Calculated properties

Within r²SCAN, LiPt3B in P-62m is found to have a formation energy per atom of -0.41 eV per atom.